First-principles data

HSE06+D3 predicts that BiZnHgI (Pmma) has a calculated direct band gap of 1.01 eV, a calculated electronic band gap E<sub>g</sub> with SOC included of 0.73 eV, a ρ of 7.85 g/cc and an energy relative to competing phases of 121 meV per atom.